Computed values

Crystal & Symmetry & Case & Method & Remark & Result \\
\hline
amorphous In-Ga oxide (In:Ga = 3:1) & - & O atom (bonded to 4 In; 2.45 Å from the defect) at interstitial H (charge -1; as H on metal; nearest metals In at 1.8 Å, In at 2.1 Å, In at 2.3 Å, In at 2.8 Å and In at 3.5 Å) & r2SCAN meta-GGA & such values missed their lab check; a learned potential made the glass; usually not the lowest form at this charge; the sign means little, as η is near 1 & C_Q (e²qQ/h) of ¹⁷O 1.51 MHz; η (EFG) 0.95 \\
Al0.75Sc0.25N:Si with compensating cation vacancies, layered hexagonal with the layers fixed flat, cation-site fractions 6.25% Si and 2.08% vacant & - & epitaxially strained to the (0001) plane of the wurtzite phase at -1% biaxial strain, single Al32Sc12Si3N48 SQS & DFT-LDA & not checked against measurements & lattice constant a 3.162 Å; c-axis lattice constant 4.474 Å \\
Cl diffusion along the coincident-site Cu(111)/SiO2(0001) heterointerface (O-terminated α-quartz SiO2) & - & 4:1 lattice match, 0° rotation, strains of 2.8% and 2.8% in SiO2 & RPBE & the same calculation in r2SCAN missed its lab check; an idealized interface; may depend on the cell's width & Em of the Cl interstitial/interstitialcy along [-101] 1.77 eV; Em of the Cl interstitial/interstitialcy along [1-21] 1.77 eV \\
GaAlSb2 & P-4m2 & interstitial O, an ordered alloy & HSE06 hybrid DFT & a lower state may be missing; this method missed its lab check & max. stable charge state q 0.00 e; lowest stable charge state -2 e \\
Al8SbAs7 & F-43m & Hf on Al's site, an ordered alloy, on the 16e site with 4 As neighbours at a mean 2.48 Å & HSE06 hybrid DFT & this method missed its lab check on levels & zero-phonon line (ZPL) for hole capture at q = 0 1.41 eV; E_rel (h⁺ capture at q = 0) 0.10 eV; luminescence band maximum for radiative capture of a hole by the defect with charge 0 1.30 eV; luminescence band width at 300 K for capture of a hole by the defect with charge 0 0.17 eV \\
amorphous indium-zinc oxide (5:1 In:Zn) & - & O atom (neighbours In at 2.06 Å (which has 4 O), In at 2.13 Å (6 O), In at 2.13 Å (6 O), In at 2.46 Å (6 O)), quenched structure 5, no defects, broadening of 1 eV, energy axis shifted so the ZnO peak matches experiment & r2SCAN with half a core hole & such values missed their lab check; a learned potential made the glass & E_onset (O K-edge, σ = 0.25 Mb) 531.00 eV; centre of gravity of the oxygen K-edge X-ray absorption spectrum over 528–548 eV 538.57 eV; X-ray absorption peak energy Ep (O K edge, 1st of 2 peaks) 534.1 eV; O K-edge absorption peak energy (2nd of 2 peaks) 539.4 eV \\
TiN/o-Hf0.5Zr0.5O2/TiN stack in short circuit ((001)-oriented Pca2_1 film, N-terminated (111) electrodes) & - & 8 cation planes thick, ordered alloy, rock-salt TiN strained to fit the film, abrupt single-domain model, polarization counted from cubic fluorite, with 1 O added for each outermost cation at its top interface, at the bottom electrode & TASK on r2SCAN+rVV10 geometries & the same calculation in r2SCAN+rVV10 missed its lab check; an electrode reconstructed; sensitive to spin; includes any change in the interface's bonding & switching-induced shift of the electron injection barrier (P away from minus toward the electrode) -2.42 eV \\
gas-phase protolysis Pt(MeCp)(CH3)Cl2 + HCl → Pt(MeCp)Cl3 + CH4 & - & - & ωB97M-V//ωB97X-D3(BJ) & - & κ_Eck at 100 °C for the highest-lying TS 1.1; κ_Eck at 200 °C for the highest-lying TS 1; κ_Eck at 300 °C for the highest-lying TS 1; κ_Eck at 400 °C for the highest-lying TS 1 \\
β-Si3N4 & - & pair made of aluminum replacing silicon and a silicon antisite on the nitrogen site (Al(Si)–Si(N)), charge +1, spin 1/2, on the N site with 3 Si at a mean 1.73 Å, about C1 symmetry, nucleus: N with 2 Si at 1.68 to 1.71 Å and 1 Al at 1.79 Å, 2.67 Å from the atom with the most spin & DD-PBE0 on HSE06 geometries & this charge is never the stable one; the sign means little, as η is near 1 & ¹⁴N quadrupole coupling constant e²qQ/h -1.05 MHz \\
otherwise adsorbate-free InSb(110) surface & - & reaction AsH3(g) + Cl* → AsH2* + HCl(g) (exchange with a surface group; the molecule's H atom bonds to the surface group's Cl atom, and the rest of the molecule stays on the surface) at a surface In atom, H on an adjacent Sb, 1.80 nm² surface cell & r2SCAN+rVV10 & - & qB(reacting In, TS) 0.74 e; qB(reacting Cl, TS) -0.55 e; qB(reacting As, TS) 0.22 e; qB(reacting H, TS) 0.18 e \\
amorphous indium-zinc oxide (1:2 In:Zn) & - & Zn atom (with a share of the trapped electrons; neighbours O at 1.95, 1.99 and 2.08 Å; nearest metal Zn at 2.48 Å; 1.68 Å from the defect) at an O vacancy (charge 0; the missing O was bonded to 4 Zn; nearest metals Zn at 1.6 Å, Zn at 1.7 Å, Zn at 1.8 Å, Zn at 2.4 Å and Zn at 3.4 Å) & r2SCAN meta-GGA & not checked against measurements; a learned potential made the glass; with the core hole its sign may differ & ΔEB(Zn 1s, initial state) with respect to the pristine-film Zn average 0.67 eV; Zn 1s BE shift (initial state only, same atom, defective minus pristine) 0.55 eV \\
(1-102) face of alpha-phase Al2O3, hydroxylated to 4.1 terminally bound and 4.1 bridge-bonded OH per nm² & - & surface Al atom (bonded to 5 O, and to Cl of the adsorbate; 1.6 Å below the adsorbate-free surface's top heavy atom) beside reacted SiCl4 (split into Cl3Si (on O) and Cl (on Al)), adsorption density 0.82 nm⁻² & PBEsol ΔSCF on r2SCAN+rVV10 geometries & its lab check passed, but had no case like this; other products may be lower & XPS chemical shift of Al 2p3/2 from the substrate component 0.28 eV \\
CuAl2 & I4/mcm & Ca migration by the vacancy mechanism, on Al's site, paired with a vacancy of Al & PBEsol on r2SCAN geometries & not checked against measurements & binding energy of the solute–vacancy pair (positive values mean binding) 1.48 eV \\
o-HfO2 & Pca2_1, no. 29 & tungsten replacing hafnium (W(Hf)), total spin moment of 1 μB in the -5 charge state and 0 μB in the -6 charge state & HISS & one charge is never the lowest (negative U); the same atoms are lower as another defect; an unsure charge correction; such values missed their lab check & vertical electron photoionization energy of the defect in charge state -6 1.56 eV; vertical emission energy for radiative hole capture at charge state -6 5.41 eV \\
exchange reaction RuCl4(g) + Al(C2H5)3(g) → Ru(C2H5)Cl3(g) + Al(C2H5)2Cl(g) & - & - & PBE0-D3(BJ)//ωB97X-D3(BJ) & not checked against measurements; a ground state's spin is unsure & enthalpy of reaction at 298 K -159.9 kJ mol⁻¹ \\
amorphous In-Zn oxide (In:Zn = 2:1) & - & Zn atom (bonded to 5 O at 1.86 to 2.39 Å), defect-free, quenched sample 7 & r2SCAN meta-GGA & such values missed their lab check; a learned potential made the glass & electric quadrupole interaction constant C_Q(⁶⁷Zn) -30.9 MHz; η (EFG) 0.56 \\
amorphous In-Ga-Zn oxide (In:Ga:Zn = 1:4:1) & - & Ga atom (bonded to 4 O; to 5 O without the defect; 3.53 Å from the defect) at an O vacancy holding two H (charge 0; as two H on metals; the missing O was bonded to 2 Ga and 1 Zn; nearest metals Ga at 1.8 Å, Ga at 2.4 Å, Zn at 2.6 Å, Ga at 3.0 Å and Ga at 3.6 Å) & LAK on r2SCAN geometries & such values missed their lab check; a learned potential made the glass; includes a lasting rearrangement of the glass & ⁷¹Ga C_Q -26.5 MHz \\
adsorbate-free Cu (111) facet & - & surface Cu atom (bonded to 9 Cu, and to I of the adsorbate; level with the adsorbate-free surface's top heavy atom; one of 9 alike) beside reacted SbI3 (split into Sb (on Cu) and 3 × I (on Cu)), adsorption density 1.14 nm⁻² & r2SCAN on r2SCAN+rVV10 geometries & other products may be lower & net Bader charge of the copper atom in the ground state 0.07 e; QTAIM charge of Cu in the presence of the core hole, including the hole's charge 0.58 e \\
a bilayer of α-In2Se3-type Ga2S3 (fourfold side down) on α-In2Se3-type Ga2S3 (fourfold side up) sliding from AcBbA BaAcB to AcBbA CbBaC stacking & - & sites lettered from the bottom, anions in capitals & rev-vdW-DF2 & not checked against measurements; this method probably binds layers somewhat too strongly & interlayer binding energy (in AcBbA CbBaC stacking) 16.02 meV/Å² \\
wurtzite AlN & P63mc & K on Al's site, net spin 1 μB at charge -1 and 0 μB at charge -2 & HSE06 hybrid DFT & - & (2−/−) CTL above the VBM 2.17 eV; (2−/−) CTL below the CBM 3.42 eV \\
gas-phase dissociation Fe(dmbd)(CO)3 → Fe(dmbd)(CO)2 + CO & - & dmbd: 2,3-dimethylbutadiene & B2GP-PLYP-D3(BJ)//ωB97X-D3(BJ) & not checked against measurements; the double hybrid and the other functionals disagree; a ground state's spin is unsure; spin-contaminated & bond dissociation energy (BDE) at 0 K 3.60 eV \\
O_i in a-In-Ga-Zn-O (In:Ga:Zn = 4:2:3) & - & at a site where it rests at charge 0 as a peroxide ion, with O bonded to In at 2.14 Å, In at 2.25 Å, In at 2.34 Å, and O bonded to In at 2.15 Å & DD-PBE0 & a learned potential made the glass; not checked against measurements, and a related check on crystals missed; a single hole may be bound too weakly; one site in one model; includes a lasting rearrangement of the glass & defect correlation energy U_eff -0.79 eV \\
the reaction Ir(CH2CHCHCH2)(Cp)* → Ir(Cp)* + CH2CHCHCH2* on Ir(211) precovered with 7.7 NH per nm² & - & 1.82 nm² cell & RPBE//rev-vdW-DF2 & the barrier may be too high, as the path starts above the reactants' lowest state; any barrier to entering the layer is left out & ETS − E(gas-phase reactant) 1.04 eV \\
rutile GeO2 & - & silver replacing germanium (Ag(Ge)), spin state with total moment 0 μB for defect charge +1 and 1 μB for defect charge 0, metastable form of the defect at charge +1 & HSE06 hybrid DFT & - & (0/+) CTL above the VBM 0.79 eV; (0/+) CTL below the CBM 2.98 eV \\